Within r2SCAN meta-GGA, MgNiAl2(0 0 1) surface [P4/mmm] (nonmagnetic calculation) is found to have a work function of 3.42 eV.
The (100) surface of Mo3Ge2Si4 [Fmmm] was studied in r2SCAN meta-GGA, where its work function equals 4.15 eV.
Within r2SCAN meta-GGA, the (01-15) surface of W2Mo2C3O2 [R-3m] is found to have a work function of 5.34 eV.
The (001) surface of Ni2RhGe3 [Cmmm] (no spin) was studied in r2SCAN meta-GGA, where its work function equals 4.85 eV.
MnGa(1 0 2) surface [Pnma] was studied in r2SCAN meta-GGA, where its work function equals 4.37 eV.
La3InTe2(1 0 3) surface [Immm] was studied in r²SCAN+rVV10, where its work function equals 3.28 eV.
alpha-Ta2C(01-12) surface was studied in r2SCAN meta-GGA, where its work function equals 3.71 eV.
PrNiSn3(1 0 1) surface [Cmmm] (nonmagnetic calculation) was studied in r2SCAN meta-GGA, where its work function equals 3.84 eV.
BaPtSe2(1 3 0) surface [Cmcm] was studied in r²SCAN+rVV10, where its work function equals 3.55 eV.
TiCoB3(1 1 1) surface [Cmcm] (nonmagnetic calculation) was studied in r2SCAN meta-GGA, where its work function equals 4.61 eV.
Ta3Re2(1 0 5) surface [I4/mmm] was studied in r2SCAN meta-GGA, where its work function equals 4.81 eV.
Within r²SCAN+rVV10, RhPdBi2(10-10) surface [P-3m1] is found to have a work function of 4.38 eV.
Within r2SCAN meta-GGA, Ti3C2O2(0001) surface [R-3m] is found to have a work function of 5.89 eV.
The (100) surface of Ti3Ta5Ir8Cu3Si8 [Amm2] was studied in r2SCAN meta-GGA, where its work function equals 4.46 eV.
Within DFT (PBEsol), V3Se4(21-30) surface [P63/m] is found to have a work function of 4.88 eV.
AlNb3O6(0001) surface [P6322] was studied in r2SCAN meta-GGA, where its work function equals 4.91 eV.
Ac3Cu4Si4(1 1 2) surface [Immm] was studied in r2SCAN meta-GGA, where its work function equals 3.31 eV.
LiNi2Al(3 3 1) surface [Fm-3m] was studied in r2SCAN meta-GGA, where its work function equals 3.96 eV.
Within r2SCAN meta-GGA, ZrPt5Al(1 1 1) surface [P4/mmm] is found to have a work function of 4.85 eV.
Within r2SCAN meta-GGA, the (0001) surface of CsPt2Sn [P63/mmc] is found to have a work function of 1.65 eV.
HfTi4N5(10-17) surface [R-3m] was studied in r2SCAN meta-GGA, where its work function equals 3.37 eV.
Within r2SCAN meta-GGA, Y2PdSn6(1 5 0) surface [Cmmm] is found to have a work function of 3.84 eV.
Within r2SCAN meta-GGA, Ca2La3N4(0 0 1) surface [C2/m] is found to have a work function of 2.86 eV.
Pd5Au4In(1 3 1) surface [Cmmm] was studied in r2SCAN meta-GGA, where its work function equals 4.90 eV.
Sc2Zr2Tl4C3(0001) surface [P-3m1] was studied in r2SCAN meta-GGA, where its work function equals 4.05 eV.
Cr2VMo2O12(1 0 0) surface [Pbcn] was studied in r2SCAN meta-GGA, where its work function equals 7.09 eV.
HfNi(4 1 0) surface [Pnma] (nonmagnetic calculation) was studied in r2SCAN meta-GGA, where its work function equals 4.04 eV.
Within r2SCAN meta-GGA, the (2-1-12) surface of Hf3AsN3 [P-31m] is found to have a work function of 4.67 eV.
Within r2SCAN meta-GGA, Ca3In2N3(1 1 2) surface [I4/mmm] is found to have a work function of 3.83 eV.
Within r2SCAN meta-GGA, the (112) surface of WIrPt2 [I-4m2] is found to have a work function of 5.32 eV.
Ni2Ga2Ge(20-25) surface [P63/mmc] (nonmagnetic calculation) was studied in r2SCAN meta-GGA, where its work function equals 4.41 eV.
The (061) surface of Ti3Mo2Tc2 [Cmcm] was studied in r2SCAN meta-GGA, where its work function equals 3.59 eV.